## electron-impact fragmentation of GaF2(OH) gas into the cation GaF(OH)⁺ and the atomic anion F⁻
ωB97M-V//ωB97X-D3(BJ) results
remark: not checked against measurements
thermochemical threshold Eth(0 K): 10.33 eV

## gas-phase dissociative electron attachment e⁻ + Ir(MeCp)(CO) → Ir(MeCp)⁻ + CO
ωB97M-V//ωB97X-D3(BJ) results
remark: not checked against measurements; a ground state's spin is unsure
thermochemical threshold Eth(0 K): 1.75 eV

## the gas-phase ion-pair formation e⁻ + P2H4 → PH2⁺ + PH2⁻ + e⁻, parent molecule: diphosphane
PBE0-D3(BJ)//ωB97X-D3(BJ) results
remark: not checked against measurements
thermochemical threshold Eth(0 K): 11.26 eV

## gas-phase EI fragmentation pathway SnCl2(OH2) + e⁻ → [SnCl2]⁺ + H2O + 2e⁻
PBE0-D3(BJ)//ωB97X-D3(BJ) results
remark: not checked against measurements
thermochemical threshold Eth(0 K): 10.48 eV

## the gas-phase dissociative ionization e⁻ + SnH(NMe2)2 → Sn(NMe2)2 + H⁺ + 2 e⁻
B2GP-PLYP-D3(BJ)//ωB97X-D3(BJ) results
remark: not checked against measurements
thermochemical threshold Eth(0 K): 14.60 eV

## gas-phase dissociative electron attachment e⁻ + AlCl2(OPh) → AlCl2⁻ + OPh
PBE0-D3(BJ)//ωB97X-D3(BJ) results
remark: not checked against measurements
thermochemical threshold Eth(0 K): 1.64 eV

## the gas-phase dissociative electron attachment e⁻ + NiCl2(OMe2) → NiCl(OMe2) + Cl⁻
PBE0-D3(BJ)//ωB97X-D3(BJ) results
remark: not checked against measurements
thermochemical threshold Eth(0 K): -0.12 eV

## gas-phase electron–TaHCl3 collision process yielding the TaCl3⁺ fragment ion, a neutral H atom and 2 free electrons
PBE0-D3(BJ)//ωB97X-D3(BJ) results
remark: not checked against measurements
thermochemical threshold Eth(0 K): 10.31 eV

## dissociative electron attachment to gas-phase AsF2Br yielding AsF2⁻ + Br
B2GP-PLYP-D3(BJ)//ωB97X-D3(BJ) results
remark: not checked against measurements
thermochemical threshold Eth(0 K): 1.73 eV

## gas-phase dissociative electron attachment e⁻ + CNMe → CH2NC + H⁻, parent molecule: methyl isocyanide
CCSD(T)//ωB97X-D3(BJ) results
remark: not checked against measurements
thermochemical threshold Eth(0 K): 3.35 eV

## gas-phase DEA channel MoH(CO)5 + e⁻ → MoH(CO)4⁻ + CO
ωB97M-V//ωB97X-D3(BJ) results
remark: not checked against measurements
thermochemical threshold Eth(0 K): -1.35 eV

## gas-phase ion-pair formation e⁻ + TaF4(SMe) → TaF3(SMe)⁺ + F⁻ + e⁻
PBE0-D3(BJ)//ωB97X-D3(BJ) results
remark: not checked against measurements
thermochemical threshold Eth(0 K): 9.54 eV

## gas-phase dissociative ionization e⁻ + InMe2(SMe) → InMe2 + SMe⁺ + 2 e⁻
PBE0-D3(BJ)//ωB97X-D3(BJ) results
remark: not checked against measurements
thermochemical threshold Eth(0 K): 12.18 eV

## the gas-phase ion-pair formation e⁻ + SiCl(NMe2) → Si(NMe2)⁺ + Cl⁻ + e⁻
CCSD(T)//ωB97X-D3(BJ) results
remark: not checked against measurements
thermochemical threshold Eth(0 K): 7.35 eV

## gas-phase dissociative electron attachment e⁻ + BH2(OEt) → BH2 + OEt⁻
PBE0-D3(BJ)//ωB97X-D3(BJ) results
remark: not checked against measurements
thermochemical threshold Eth(0 K): 4.31 eV

## gas-phase electron–GeF3Cl collision process yielding the GeF2Cl⁺ fragment ion, a neutral F atom and 2 free electrons
PBE0-D3(BJ)//ωB97X-D3(BJ) results
remark: not checked against measurements
thermochemical threshold Eth(0 K): 14.49 eV